β-Si3N4(0001) surface with 6.0 NH2 groups and 6.0 NH groups per nm², etch step (*N)2(*NH)Si(OH) + HF(g) → (*N)(*NH)SiF(OH) + *NH (HF breaking the Si-N back bond (to *N)), computational cell spanning 1.50 nm² in the surface plane / HSE06-D3(BJ)//r²SCAN+rVV10 (remark: r2SCAN+rVV10 missed its lab check on barriers; a higher saddle may lie on the way) / activation barrier (from the adsorbed state): 2.05 eV / transition-state energy (relative to the separated reactants): 1.39 eV / reverse barrier: 1.15 eV
amorphous WO3 with 4.1 × 10¹⁴ OH/cm² (model of W native oxide), reaction pyridine → C5H4N* + H* (by C-H scission), cell footprint 1.46 nm² / HSE06-D3(BJ)//r²SCAN+rVV10 (remark: r2SCAN+rVV10 missed its lab check on barriers; a lower path may exist; one patch of a glass that a learned potential made) / activation barrier (from the adsorbed state): 2.76 eV / transition-state energy (relative to the separated reactants): 1.53 eV
methylated amorphous SiO2 (a model of SiOCH), with 2.8 Si-CH3 and 1.4 OH per nm², reaction O-H* + Ru(acac)3 → O-Ru(acac)2* + Hacac (Ru(acac)3 = tris(acetylacetonato)ruthenium) at a full inhibitor layer of (dimethylamino)trimethylsilane (bound by SiMe3(NMe2) + H* → SiC3H9* + C2H7N; 0.7 per nm²), 1.45 nm² cell / HSE06-D3(BJ)//r²SCAN+rVV10 (remark: not checked against measurements; an unconfirmed saddle; crowded by its periodic images; one patch of a glass that a learned potential made; the slab may have a lower form) / activation barrier (from the adsorbed state): 1.86 eV
H-terminated Ge(001)-(2×1), reaction H* + H* → H2(g) (recombinative desorption) with one atom from each of two neighbouring top atoms that aren't dimerised (GeH-H and GeH-H), cell cross-section 2.56 nm² parallel to the surface / HSE06-D3(BJ)//r²SCAN+rVV10 (remark: r2SCAN+rVV10 missed its lab check on barriers; a lower path may exist) / activation barrier: 2.12 eV / reverse barrier (from the adsorbed products): 2.12 eV
clean (100) surface of TiN, reaction C6H6 → C6H5* + H* (by C-H scission, with the H going to the surface's N), cell footprint 1.16 nm² / optB88-vdW//r²SCAN+rVV10 (remark: r2SCAN+rVV10 missed its lab check on barriers; its electronic state is in doubt) / activation barrier (from the adsorbed state): 1.63 eV / transition-state energy (relative to the separated reactants): 0.86 eV
non-crystalline Ta2O5 with 4.7 surface OH groups per square nanometer, reaction O-H* + MoOF4 → O-MoOF3* + HF, cell footprint 1.27 nm² / rev-vdW-DF2//r²SCAN+rVV10 (remark: r2SCAN+rVV10 missed its lab check on barriers; a lower path may exist; a proton moves first, over the path's highest saddle; includes a surface proton's move; one patch of a glass that a learned potential made; the slab has a lower form) / activation barrier (from the adsorbed state): 0.50 eV
otherwise H-covered 4H-SiC(0001), reaction SiH2Cl2(g) → SiH2Cl* + Cl* (dissociative adsorption) at two neighbouring top atoms (bare Si and bare Si), 0.98 nm² cell / rev-vdW-DF2//r²SCAN+rVV10 (remark: r2SCAN+rVV10 missed its lab check on barriers; a spin crossing wasn't calculated; its electronic state is in doubt) / activation barrier (from the adsorbed state): -0.09 eV / transition-state energy (relative to the separated reactants): -0.40 eV / reverse barrier: 2.64 eV / overall barrier (largest rise from any state to a later one): 0.00 eV
hydroxylated anatase TiO2(001) (4.7 terminal OH nm⁻²), reaction O-Ti(OiPr)3* + H2O → O-Ti(OH)(OiPr)2* + iPrOH (co-reactant's ligand exchange; following O-H* + Ti(OiPr)4 → O-Ti(OiPr)3* + iPrOH; the grafted Ti is bonded to one O and one OH of the surface), cell cross-section 1.28 nm² parallel to the surface / rev-vdW-DF2//r²SCAN+rVV10 (remark: r2SCAN+rVV10 missed its lab check on barriers; a higher saddle may lie on the way; a lower path may exist; other bonds change too; the saddle covers only a later part of the step) / activation barrier (from the adsorbed state): 0.51 eV / transition-state energy (relative to the separated reactants): -0.06 eV / reverse barrier (from the adsorbed products): 0.03 eV / overall barrier (largest rise from any state to a later one, desorption included): 0.91 eV